Computed values

r2SCAN predicts that a pair made of Hf-site Ba and Hf-site W in monoclinic HfO2 (space group P21/c, #14) (minimum-energy configuration at every charge state) (remark: the supercell may bias an open shell's anisotropy; not checked against measurements) has a P_min (q = -1, EF at VBM), lowest principal value of the elastic dipole tensor Pij (P > 0 for expansion) of 16.5 eV, an intermediate principal component of the defect elastic dipole in charge state -1, Fermi energy at the valence-band maximum, positive for a defect that expands the host of 23.0 eV and a P_max(q = -1, EF = E_VBM), largest eigenvalue of the elastic dipole tensor (positive = expansion) of 40.8 eV. r2SCAN gives a free-standing 3.01 nm thick (0001) film of Ti (space group P63/mmc, #194) (13-layer slab at 300 K, current in the [11-20] direction, from site projections within atomic spheres) (remark: magnetic here, unlike the bulk, perhaps spuriously; functionals differ widely on its moments) a G_layer/G_total (ballistic, layer 13 from the top) of 7.4 %. transition-state theory on PBEsol predicts that a single adatom of Pb on a one-layer-thick MoSe2 sheet (remark: the same calculation in r2SCAN+rVV10 missed its lab check on barriers; the prefactor is assumed, and may be tenfold off) has a k_hop per path along the easiest direction (T = 25 °C) of 1.3e+11 s⁻¹ and a k_hop per path along the easiest direction (T = 100 °C) of 3.6e+11 s⁻¹. HISS predicts that N on O's site near the interface of Al2O3 on Al0.25Ga0.75N(0001) (1.7 Å into the amorphous Al2O3 from interface 2, the N face, (000-1), of Al0.25Ga0.75N against Al2O3, at a site bonded to 3 Al) (remark: one site in one model; shallow levels aren't counted; includes a wider rearrangement of the stack; the defect moves or rebonds away from this site) has a preferred charge state in the p-type limit (Fermi level at the Al0.25Ga0.75N VBM) of 3 e and a stable charge q at the Al0.25Ga0.75N conduction-band edge Fermi level position of -1 e. PBEsol predicts that a Ti_Co substitutional defect at the Σ5 (310)[001] symmetric tilt GB in CoSi2 (fluorite) (areal solute density 1/0.89 nm⁻²) (remark: not checked against measurements; a lower, rearranged form isn't counted; the solute relaxes over 1 Å off that site) has a segregation energy from its most stable form, off the lattice sites beside an empty Co site, in bulk CoSi2 (negative if bound) (most stable site) of -1.86 eV. rev-vdW-DF2 predicts that *MoOCl4 → *MoCl4 + *O on Mo(110) predosed with aluminum to 14.3 atoms nm⁻² (surface cell area 1.12 nm²) (remark: this method missed its lab check on clean surfaces' barriers; the saddle has no imaginary mode on a rigid slab) has an apparent activation energy relative to the gas-phase reactant of -3.78 eV and a transition-state destabilisation relative to the clean surface, both energies referenced to the gas (positive = less stable) of 2.14 eV. HSE06 predicts that a pair made of Al-site Mg and Al-site Mg in theta-Al2O3 (space group C2/m, #12) (charge 0, spin 1, on the Al site with 6 O at a mean 1.93 Å and the Al site with 6 O at a mean 1.93 Å, about Ci symmetry, nucleus: O with 2 Al at 1.71 to 1.73 Å and 1 Mg at 1.96 Å, 2.85 Å from the atom with the most spin, mean of 2 alike) has an oxygen-17 hyperfine interaction tensor eigenvalue closest to zero of 0.09 MHz, an oxygen-17 hyperfine interaction tensor eigenvalue with the middle absolute value of 0.40 MHz, a ¹⁷O HFC principal value Aii (greatest in magnitude) of -6.72 MHz and a core-polarisation term of the isotropic ¹⁷O HFCC of 1.89 MHz. binary-encounter-Bethe (BEB) theory on G0W0 levels//ωB97X-D3(BJ) gives gaseous WSF3 (name: trifluorosulfidotungsten) (remark: not checked against measurements) a total cross section for ionization by electron impact at 70 eV of 11.2 Å², a total cross section for ionization by electron impact at 100 eV of 11.3 Å², a total cross section for ionization by electron impact at 200 eV of 9.63 Å², a total cross section for ionization by electron impact at 500 eV of 6.02 Å² and a total cross section for ionization by electron impact at 1000 eV of 3.75 Å². HSE06 at r2SCAN's lattice predicts that a pair made of Hf-site Ga and Hf-site Si in HfZrO4 (space group Pc, #7) (polar orthorhombic phase, Hf and Zr in alternate (001) planes, charge -1, C1 symmetry, local vibrational mode: the 3rd highest of 3) (remark: its lab check passed, but had no case like this) has a ν_harm of 850 cm-1. r2SCAN on HSE06 geometries predicts that a pair made of Mg-site Ga and Mg-site Ti in MgO (charge -1, spin 1, about C2v symmetry, nucleus: Ti with 6 O at 2.16 to 2.28 Å, part of the defect and with the most spin) has an integrated spin magnetization in the atom's Voronoi volume of 1.683 electrons. DD-PBE0 on HSE06 geometries gives a pair made of a substitutional As impurity and a substitutional S impurity in Si (charge 0, spin 1/2, about Cs symmetry, nucleus: Si with 1 S at 2.28 Å and 3 Si at 2.33 to 2.36 Å, 3.95 Å from the atom with the most spin) (remark: the cell is far too small for this state; the isotropic part lacks core polarization) an isotropic hyperfine interaction with the ²⁹Si nucleus of -20.5 MHz and an anisotropic ²⁹Si hyperfine constant b (A∥ = a + 2b) of -7.59 MHz. PBE0-D3(BJ)/SMD//B3LYP-D4 predicts that H3PO4 attack on a WO2(OH)-OWO2OH cluster representing WO3 with W–O bond rupture in aqueous medium (plus 4 explicit H2O, etchant conc. 1 M, route beginning with attachment of the incoming group to the metal) (remark: this method missed its lab check; the change with temperature is unreliable; B3LYP-D4 and ωB97M-V disagree, so the saddle may be misplaced; the metal has fewer neighbors than in many solids, so may react far more easily than its film; the metal may hold too few waters; ωB97M-V's barriers on metals are below measured ones; forms with a further bridge, which can be much lower, were left out) has a log10 of the per-bond transition state theory rate in s⁻¹ at 80 °C in 1 M etchant of 6.3 and a log10 of the per-bond transition state theory rate in s⁻¹ at 160 °C in 1 M etchant of 7.4. rev-vdW-DF2 gives SiH2Cl2 adsorbed on the CO-precovered Si-terminated Mo3Si(110) surface (3.0 CO/nm²) (surface cell area 1.35 nm²) (remark: this method missed its lab check on clean surfaces; an adsorbed state may be short-lived; it may split as it lands) a chemisorption or physisorption energy (negative if bound) of -1.46 eV and a change in E_ads with respect to the pristine surface (positive = less strongly bound) of 0.10 eV. optB86b-vdW predicts that a bilayer of SnSSe (S-Sn-Se from the bottom) on SnSe2 in AbC BaC stacking (sites lettered from the bottom, anions in capitals, strained to a common lattice) (remark: not checked against measurements) has an out-of-plane potential difference (top minus bottom, in vacuum) of 157.0 mV, an interlayer shear mode of rigid layers of 19.7 cm-1 and a layer-breathing phonon frequency with the layers treated as rigid of 27.6 cm-1. r2SCAN gives a Ga atom (bonded to 5 O; to 6 O without the defect; 3.87 Å from the defect) at an O vacancy holding two H (charge +2; as one H on metal and a hydroxyl; the missing O was bonded to 3 Ga; nearest metals Ga at 1.8 Å, Ga at 1.8 Å, Ga at 2.5 Å, Ga at 3.3 Å and Ga at 3.4 Å) in amorphous Ga-Zn-O with Ga:Zn = 5:1 (remark: not checked against measurements; a learned potential made the glass; without the cell's charged background, about 0.2 eV higher per unit of positive charge; with the core hole its sign may differ) an initial-state ΔBE(Ga 1s) vs. the Ga mean in the defect-free film of 0.56 eV and an initial-state ΔBE(Ga 1s) vs. the same atom without the defect of 0.29 eV. DD-r2SCAN predicts that a pair made of Si-site As and Si-site vanadium in 4H-SiC (Si_h–Si_k site pair, M(q = +2) = 0 μ_B, M(q = +1) = 1 μ_B) (remark: the pair isn't bound at some charges; such values missed their lab check) has a Franck–Condon relaxation energy in charge state +2 after a vertical transition from charge state +1 of 0.34 eV, a S (q = +2, from the q = +1 geometry) of 4.3, a ħω_eff, charge state q = +2, along the +2/+1 configuration coordinate of 72 meV, a Franck–Condon relaxation energy in charge state +1 after a vertical transition from charge state +2 of 0.35 eV, a S (q = +1, from the q = +2 geometry) of 4.4 and a ħω_eff, charge state q = +1, along the +2/+1 configuration coordinate of 71 meV. ωB97X-D3(BJ) gives the gas-phase protolysis Al(CH3CH(CH3)O)(CH3O)(CH3) + CH3OH → Al(CH3CH(CH3)O)(CH3O)2 + CH4 an entropy of activation at 298 K and 1 bar (singlet pathway, from separated reactants) of -169.7 J/(mol K) and a ΔE_ZPE (singlet TS minus separated reactants) of -4.9 kJ/mol. harmonic transition-state theory on r2SCAN+rVV10//rev-vdW-DF2 predicts that the reaction RhCp(CO)* → Rh(CO)* + (Cp)* on Rh(211) (remark: the same calculation in rev-vdW-DF2 missed its lab check on barriers; an adsorbate's ring lies on the surface, and has nearly left its metal; the saddle has no imaginary mode on a rigid slab; the slab's lower magnetic state isn't used) has a log10(k1/s⁻¹), forward step, T = 200 °C of 9.2, a log10(k1/s⁻¹), forward step, T = 300 °C of 9.9 and a log10(k1/s⁻¹), forward step, T = 400 °C of 10.3. r2SCAN+rVV10 gives the band of the Si-H stretch of SiH bonded to two Cl and N (one mode per cell) at the reacting site after the step N-H* + SiHCl3 → N-SiHCl2* + HCl on β-Si3N4(0001) with NH2 and NH coverages of 6.0 and 6.0 nm⁻² (cell area 1.5 nm²) (remark: not checked against measurements; the product may have lower forms) an infrared band strength per cell for out-of-plane polarisation of 0.5 km/mol. optB88-vdW//rev-vdW-DF2 gives H2O(ads) → OH(ads) + H(ads) on Ru(10-15) at a PhEt precoverage of 1.8 nm⁻² (1.69 nm² cell, PhEt: ethylbenzene) (remark: the same calculation in rev-vdW-DF2 missed its lab check on clean surfaces' barriers) a transition-state energy relative to the adsorbed reactant of 0.67 eV and a reverse reaction barrier with respect to separately adsorbed products of 1.54 eV. HISS predicts that La-site C in hexagonal La2O3 (space group P-3m1, #164) (total magnetic moment 2 μB for q = -3 and 1 μB for q = -4) (remark: the same atoms are lower as another defect; the host also self-traps holes; such values missed their lab check) has an emission bandwidth at 0 K for hole capture by a center of charge -4 of 0.47 eV. ωB97X-D3(BJ) predicts that the product complex of the gas-phase ligand exchange Rh(acac)(cod) + AlH(CH3)2 → RhH(cod) + Al(acac)(CH3)2 (singlet; acac: acetylacetonate, cod: 1,5-cyclooctadiene) has a r(Al–O) for the bond made in the reaction of 1.87 Å and an aluminum-oxygen bond order from Mayer analysis for the bond that the reaction forms of 1.34. r2SCAN with semicore states gives an In atom (bonded to 4 O at 2.07 to 2.11 Å) in amorphous In-Ga-Zn oxide (In:Ga:Zn = 3:2:1) (defect-free, quenched sample 5) (remark: such values missed their lab check, which had only other elements; a learned potential made the glass) a ¹¹⁵In C_Q of -299 MHz. r2SCAN predicts that Mg on Zn's site next to N on O's site in InGaZnO4 (space group P2/m) (with its cations ordered, on the O site with 2 Ga + 2 Zn neighbours at a mean 1.99 Å, net spin 1 μB at charge +2 and 0 μB at charge +1, in a metastable form at charge +1) (remark: one charge is never the lowest (negative U); the pair isn't bound at some charges; such values missed their lab check) has a ħω_eff, charge state q = +2, along the +2/+1 configuration coordinate of 33 meV, a Franck–Condon relaxation energy in charge state +1 after a vertical transition from charge state +2 of 1.18 eV, a S (q = +1, from the q = +2 geometry) of 35 and a ħω_eff, charge state q = +1, along the +2/+1 configuration coordinate of 30 meV. LAK on r2SCAN geometries gives an O atom (bonded to 2 Ga and 1 Zn at 1.85 to 1.97 Å) in amorphous Ga-Zn oxide (Ga:Zn = 2:1) (defect-free, quenched sample 5) (remark: such values missed their lab check; a learned potential made the glass) a NQCC C_Q for ¹⁷O of 4.95 MHz. r2SCAN+rVV10 predicts that atomic N adsorbed on GaN(0001), with three F for every four top Ga atoms (surface concentration 0.95E14 cm-2) (remark: the slab has an unscreened polarization field; a bond of the surface opens) has a closest bonding distance of adsorbate N to surface Ga of 1.92 Å and a d(N_ads–N_surf), shortest of 1.36 Å. HISS gives an interstitial H atom close to the interface of amorphous HfO2 with single-layer WSe2 (0.4 Å into the monolayer WSe2 from interface 2, bonded to 1 O at charge +1, bonded to 1 Hf at charge -1, Fermi level at the VBM of monolayer WSe2, against H2 molecules) (remark: one site in one model; its depth differs with its charge; not checked against measurements) an E^f (q = +1) of -1.65 eV. r2SCAN predicts that the •Ge≡Ge3 defect near the Al2O3/Ge(001) interface (0.7 Å into the Ge from interface 1, the upper (001) face of Ge against Al2O3, total charge 0, reaction: Ge-H + H2O → Ge-OH + H2) (remark: one path at one site in one model; an end point may not be fully relaxed; more than one step, with one saddle converged; the path dips below its start; not checked against measurements) has an ETS − EIS of 1.12 eV. optB86b-vdW on r2SCAN geometries gives vacancy-mediated Cd diffusion in NiAl (space group Pm-3m, #221) (Ni-site species + V_Ni pair, chemical-potential range cut off by elemental precipitation or spontaneous vacancies, stability against other compounds not imposed) (remark: the same calculation in r2SCAN missed its lab check; an upper bound; diffusion in real samples may be far faster) a Ni-rich activation energy for diffusion via equilibrium vacancies of 3.43 eV and an Al-rich activation energy for diffusion via equilibrium vacancies of 2.37 eV. r2SCAN+rVV10 gives a neutral O atom on C's site in H-terminated 4H-SiC(11-20) (1.07 nm² supercell) a mean length of the O atom's bonds to the host (in the top atomic layer, without that site's H) of 1.82 Å. HSE06 predicts that a pair made of Al-site B and Al-site Li in AlN (charge 0, spin 1, about C1 symmetry, nucleus: Al with 4 N at 1.87 to 1.96 Å, 1.96 Å from the atom with the most spin) (remark: the isotropic part lacks core polarization) has a principal ²⁷Al hyperfine coupling of smallest magnitude of -11.6 MHz, a principal ²⁷Al hyperfine coupling of second-largest magnitude of -12.7 MHz and a ²⁷Al principal hyperfine constant Aii (largest in magnitude) of -13.0 MHz. HSE06 predicts that a pair made of Ga-site Al and Ga-site Li in monoclinic Ga2O3 (charge 0, spin 1, on the Ga site with 4 O at a mean 1.84 Å and the Ga site with 6 O at a mean 2.00 Å, about C1 symmetry, nucleus: O with 3 Ga at 1.85 to 1.99 Å, 3.94 Å from the atom with the most spin) has a p contribution to the site's PAW-sphere spin magnetisation of 0.111 electrons.